Simulation summary

formula, symmetry, system, theory, remark, result
"hydroxylated monoclinic HfO2(-111), with 2.3 terminal OH and 2.3 bridging OH per nm²", -, "intact adsorbed Al(NMe2)3, coverage 0.76 per nm²", r²SCAN on r²SCAN+rVV10 geometries, -, shift of the vacuum level by the adsorbate (relative to the adsorbate-free surface) -0.16 eV
alpha-quartz SiO2, #154, "(S_O–P_Si) defect complex, charge 0, spin 1/2, about C1 symmetry, nucleus: P with 3 O at 1.59 to 1.63 Å and 1 S at 2.23 Å, part of the defect and with the most spin", DD-PBE0 on HSE06 geometries, this charge is never the stable one; the isotropic part lacks core polarization, isotropic ³¹P hyperfine coupling a 2800 MHz; axial ³¹P hyperfine coupling b (A∥ = a + 2b) 120 MHz